gas-phase reaction HfMe4 + HF → HfMe3F + CH4; r²SCAN-D4//PBE0-D3(BJ); ΔH(298 K) of reaction -242.7 kJ mol⁻¹
the gas-phase silylation InCl3 + Si2H6 → In(SiH3)Cl2 + SiH3Cl; r²SCAN-D4//ωB97X-D3(BJ) (remark: not checked against measurements); molar reaction enthalpy ΔrH at T = 298 K -33.7 kJ mol⁻¹
gas-phase reaction SiMe3(NEt2) + NH3 → SiMe2(NH2)(NEt2) + CH4; PBE0-D3(BJ); ΔH(298 K) of reaction -61.8 kJ mol⁻¹; ΔS(298 K, 1 bar) for the reaction -11 J/(mol K)
gas-phase reaction Nb(OtBu)5 → Nb(OH)(OtBu)4 + Me2C=CH2; PBE0-D3(BJ) (remark: not checked against measurements); ΔH(298 K) of reaction 65.0 kJ mol⁻¹; ΔS(298 K, 1 bar) for the reaction 196 J/(mol K)
gas-phase reaction Ga(NMe2)3 + HF → GaF(NMe2)2 + HNMe2; ωB97M(2)//PBE0-D3(BJ) (remark: not checked against measurements); ΔH(298 K) of reaction -61.2 kJ mol⁻¹
gas-phase reaction WCl6 + H2O → WCl5(OH) + HCl; ωB97M(2)//PBE0-D3(BJ) (remark: not checked against measurements); ΔH(298 K) of reaction -12.9 kJ mol⁻¹
the gas-phase reaction Se(SiMe3)2 + NH3 → Se(SiMe3)(NH2) + SiHMe3; r²SCAN-D4//PBE0-D3(BJ) (remark: not checked against measurements); ΔH(298 K) of reaction 169.1 kJ mol⁻¹
exchange reaction Ni(CH2CHCH2)2(g) + AlH3(g) → NiH(CH2CHCH2)(g) + AlH2(CH2CHCH2)(g); CCSD(T)//ωB97X-D3(BJ) (remark: not checked against measurements; a large T1 diagnostic); molar reaction enthalpy ΔrH at T = 298 K 139.3 kJ mol⁻¹
gas-phase reaction Ta(OEt)5 + H2O → Ta(OH)(OEt)4 + EtOH; ωB97M(2)//PBE0-D3(BJ) (remark: not checked against measurements); ΔH(298 K) of reaction 14.4 kJ mol⁻¹
gas-phase reaction Ga(iPr)3 + NH3 → Ga(iPr)2(NH2) + C3H8; ωB97M(2)//PBE0-D3(BJ) (remark: not checked against measurements); ΔH(298 K) of reaction -77.2 kJ mol⁻¹
the gas-phase reaction Ru(CH3)Cp(CO)2 → Ru(CH3)Cp(CO) + CO; ωB97M-V//PBE0-D3(BJ) (remark: this method missed its lab check); enthalpy change for the reaction at 298 K 193.3 kJ mol⁻¹
gas-phase reaction SnI4 + NH3 → SnI3(NH2) + HI; ωB97M-V//PBE0-D3(BJ) (remark: not checked against measurements); ΔH(298 K) of reaction 98.8 kJ mol⁻¹; Gibbs free energy change of the reaction at 298 K and 1 bar 90 kJ mol⁻¹; Gibbs free energy change of the reaction at 500 K and 1 bar 82 kJ mol⁻¹; Gibbs free energy change of the reaction at 700 K and 1 bar 74 kJ mol⁻¹
the gas-phase oxidative addition Ru(PhEt) + SiH2Cl2 → RuH(SiHCl2)(PhEt), PhEt: ethylbenzene; PW6B95-D3(BJ)//ωB97X-D3(BJ) (ωB97X-V for some structures) (remark: the same calculation in ωB97M-V missed its lab check on transition metals' reaction enthalpies); molar reaction enthalpy ΔrH at T = 298 K -252.6 kJ mol⁻¹
the gas-phase reaction Al(CH3CH(CH3)O)(CH3)2 → AlH(CH3)2 + CH3C(CH3)O; CCSD(T)//PBE0-D3(BJ) (remark: the same calculation in ωB97M-V missed its lab check); enthalpy change for the reaction at 298 K 193.3 kJ mol⁻¹
the gas-phase reaction TaF4(NEt2) → TaF4(NHEt) + C2H4; CCSD(T)//PBE0-D3(BJ) (remark: not checked against measurements); ΔH(298 K) of reaction 73.4 kJ mol⁻¹
gas-phase reaction Co(MeCp)2 + H2O → Co(MeCp)(OH) + MeCpH; ωB97M-V//PBE0-D3(BJ) (remark: not checked against measurements; unsure, as CCSD(T) disagrees; a ground state's spin is unsure); ΔH(298 K) of reaction 93.6 kJ mol⁻¹; Gibbs free energy change of the reaction at 298 K and 1 bar 73 kJ mol⁻¹; Gibbs free energy change of the reaction at 500 K and 1 bar 59 kJ mol⁻¹; Gibbs free energy change of the reaction at 700 K and 1 bar 46 kJ mol⁻¹
gas-phase reaction Sb(iBu)3 → SbH(iBu)2 + Me2C=CH2; PBE0-D3(BJ) (remark: not checked against measurements); ΔH(298 K) of reaction 99.5 kJ mol⁻¹; ΔS(298 K, 1 bar) for the reaction 187 J/(mol K)
gas-phase reaction AlCl2(OMe) → AlHCl2 + HCHO; r²SCAN-D4//PBE0-D3(BJ) (remark: not checked against measurements); ΔH(298 K) of reaction 220.8 kJ mol⁻¹
the gas-phase abstraction AlH(CH3)2 + H → Al(CH3)2 + H2; PBE0-D3(BJ)//ωB97X-D3(BJ); molar reaction enthalpy ΔrH at T = 298 K -79.0 kJ mol⁻¹
gas-phase reaction CH3CH2C(O)CHCHCCH → CHCCHCHCO + C2H5; r²SCAN+rVV10//PBE0-D3(BJ); enthalpy change for the reaction at 298 K 277.0 kJ mol⁻¹
gas-phase reaction Al(C2H5)F2 → AlHF2 + C2H4; rev-vdW-DF2//PBE0-D3(BJ) (remark: the same calculation in ωB97M-V missed its lab check); enthalpy change for the reaction at 298 K 118.4 kJ mol⁻¹
the gas-phase reaction Sn(NEt2)4 + H2O → Sn(NEt2)3(OH) + HNEt2; ωB97M(2)//PBE0-D3(BJ) (remark: not checked against measurements); ΔH(298 K) of reaction -34.4 kJ mol⁻¹
gas-phase reaction Al(CH3)Cl2 → AlCl + CH3Cl; CCSD(T)//PBE0-D3(BJ) (remark: not checked against measurements); enthalpy change for the reaction at 298 K 291.3 kJ mol⁻¹
the gas-phase reaction RuCpEt(CO)2 + H2O → RuEt(OH)(CO)2 + CpH; r²SCAN-D4//PBE0-D3(BJ) (remark: not checked against measurements); ΔH(298 K) of reaction 156.2 kJ mol⁻¹
the gas-phase reaction HCl → Cl + H; r²SCAN+rVV10//PBE0-D3(BJ) (remark: not checked against measurements); enthalpy change for the reaction at 298 K 426.5 kJ mol⁻¹
the gas-phase reaction Al(NHMe)3 → AlH(NHMe)2 + HN=CH2; CCSD(T)//PBE0-D3(BJ) (remark: not checked against measurements); ΔH(298 K) of reaction 174.3 kJ mol⁻¹
gas-phase reaction Ti(N(CH3)2)4 + cyclo[CH2SiH2CH2SiH2] → Ti(CH2SiH2CH2SiH2N(CH3)2)(N(CH3)2)3, second reactant: a molecular model of a carbosilane ring of two Si; surface modeled: a low-k organosilicate; ωB97M-V//ωB97X-D3(BJ) (remark: not checked against measurements); molar reaction enthalpy ΔrH at T = 298 K -67.8 kJ mol⁻¹; molar Gibbs energy change on reaction at 100 °C and a pressure of 1 bar -1.9 kJ mol⁻¹; molar Gibbs energy change on reaction at 200 °C and a pressure of 1 bar 16.2 kJ mol⁻¹; molar Gibbs energy change on reaction at 300 °C and a pressure of 1 bar 34.2 kJ mol⁻¹; molar Gibbs energy change on reaction at 400 °C and a pressure of 1 bar 52.1 kJ mol⁻¹
the gas-phase reaction Ru(C2H5)Cp(CO)2 → Ru(C2H5)Cp(CO) + CO; CCSD(T)//PBE0-D3(BJ) (remark: the same calculation in ωB97M-V missed its lab check); enthalpy change for the reaction at 298 K 140.3 kJ mol⁻¹
gas-phase reaction Ni(PF3)4 → Ni(PF3)3 + PF3; r²SCAN-D4//PBE0-D3(BJ) (remark: the same calculation in ωB97M-V missed its lab check); enthalpy change for the reaction at 298 K 173.4 kJ mol⁻¹
gas-phase reaction Sc(Me-amd)3 → Sc(CH3NC(CH3)NCH2)(Me-amd)2 + H, Me-amd: N,N'-dimethylacetamidinate; r²SCAN+rVV10//PBE0-D3(BJ) (remark: not checked against measurements); enthalpy change for the reaction at 298 K 334.3 kJ mol⁻¹
gas-phase reaction CH3CH(CH3)NCHCHNC(CH2)CH3 → CH3C(CH2)NCHCHNH + CH3CHCH2; r²SCAN-D4//PBE0-D3(BJ) (remark: not checked against measurements); enthalpy change for the reaction at 298 K 99.3 kJ mol⁻¹
gas-phase reaction AuMe3(PMe3) + H2O → AuMe2(OH)(PMe3) + CH4; r²SCAN-D4//PBE0-D3(BJ) (remark: not checked against measurements); ΔH(298 K) of reaction -41.4 kJ mol⁻¹